DFT results

Formula  Space group  Case  Theory  Remark  Result
CaCuOS  P4/nmm  -  SevenNet-0 (machine-learned potential)  without LO-TO splitting  highest optical phonon frequency at Γ 476 cm⁻¹
ordered Mg0.25Hg0.5Zn0.25Te  I-4  -  HSE06  -  me* 0.09 m₀
C4H5N3S  P-1  -  LDA  doubtful  harmonic mean of the directional hole effective masses 4.348 m₀
Au2Cu3NiGa2  Amm2  -  MACE-MPA-0 (machine-learned potential)  -  Voigt–Reuss–Hill shear modulus 29.95 GPa; VRH-averaged elastic modulus E 83.18 GPa; Poisson's ratio νH in the Hill approximation 0.389; polycrystalline longitudinal sound velocity 3.804 km s⁻¹; transverse wave speed cT in a polycrystalline solid 1.624 km s⁻¹; elastic-constant Debye temperature TD 225.1 K
ScZn3AlO6  R3m  -  GGA-PBEsol  -  volume per atom 11.1 Å³/atom
Co5Fe3  Cmmm  -  GGA-PBEsol  doubtful  volume per atom 10.8 Å³/atom
scrutinyite-type SnO2  -  -4.5% biaxial strain in the (100) plane  SCAN  -  harmonic mean of the directional hole effective masses 1.364 m₀; median photon energy of the optical transitions 9.999 eV; E_strained − E_unstrained 38.92 meV/atom; average in-plane normal stress (+ tensile, − compressive) -11.48 GPa
Hf3Zr3RuSb2  P-62m  -  GGA-PBEsol  -  density of states N(E) averaged over approximately EF ± 0.2 eV 0.917 states/eV per atom
CBr2OS  P21/c  -  r²SCAN+D3(BJ)  -  volume per atom 24.0 Å³/atom
BaPt2As  I-42d  -  GGA-PBEsol  -  K0 75 GPa
C14H8Se2  P21/c  -  HSE06+D3(BJ)  -  calculated band gap 3.14 eV
MgLi2SnS4  I-42m  -  PBEsol+D3  -  me* 0.32 m₀